Simulation summary

BaSrHf2O6 (I-42m, No. 121), (100)-oriented surface, film 11.6 angstroms in thickness
functional: GGA-PBE
ionization potential: 5.93 eV